First-principles data

## MoWO6 [P4mm], +2.4% biaxial strain in the (110) plane, other dimensions held
GGA-PBE results
remark: doubtful: the cells may differ in a second way, such as a distortion that only some of them made, so their differences needn't come from the stated change
calculated smallest valence-to-conduction band gap at the same k-point: 0.489 eV

## TiNbMoSi$_{6}$ [P2], under biaxial strain of +2.4% in the (001) plane, other dimensions fixed
GGA-PBEsol results
DOS within ~0.2 eV of E$_{F}$: 0.343 states/eV per atom
strain energy: 22.51 meV/atom
mean in-plane stress σ$_{∥}$ (positive = tensile): 10.52 GPa

## TaNbCN [P3m1], under biaxial strain of +2.4% in the (0001) plane, other dimensions fixed
GGA-PBEsol results
DOS within ~0.2 eV of E$_{F}$: 0.448 states/eV per atom
mean Fermi speed: 4.459 10⁵ m/s
strain energy: 29.07 meV/atom
mean in-plane stress σ$_{∥}$ (positive = tensile): 17.38 GPa

## Hf$_{3}$SiO$_{8}$ [P2/m], external pressure of 3 GPa
WC results
average volume per atom: 11.1 Å³ per atom

## PbMgFeH$_{6}$ [F$\bar{4}$3m], external pressure of 4 GPa
GGA-PBEsol results
average volume per atom: 8.6 Å³ per atom

## Ga$_{2}$AlAs$_{3}$ [Imm2], ε_[010] = -1.6%, uniaxial
PET-OMat-S (machine-learned potential) results
lowest optical phonon frequency at Γ (imaginary shown as negative): 74.14 cm-1

## Mo2SSeTe2 [P3m1, No. 156], +1.5% biaxial strain in the (0001) plane
PBE+D3(BJ) results
out-of-plane strain normal to (0001): -0.612 %

## thortveitite-type magnesium diarsenate, ε_[100] = +1%, uniaxial
r²SCAN results
CBM effective mass: 0.42 m0

## S2MoO9 [P-3m1]
MACE-MPA-0 (machine-learned potential) results
lowest optical phonon frequency at Γ (imaginary shown as negative): -521.0 cm-1

## tetragonal perovskite lead(II) titanate, under biaxial strain of -1% in the (110) plane
LDA results
calculated smallest valence-to-conduction band gap at the same k-point: 2.745 eV

## TaSiCSn [Pmm2]
r²SCAN results
remark: doubtful
DOS within ~0.2 eV of E$_{F}$: 0.587 states/eV per atom
mean Fermi speed: 3.196 10⁵ m/s

## cubic perovskite potassium tin triiodide, external pressure of 4 GPa
PET-MAD-S 1.6 (machine-learned potential) results
remark: without LO-TO splitting
ω$_{max}$(Γ): 138 cm-1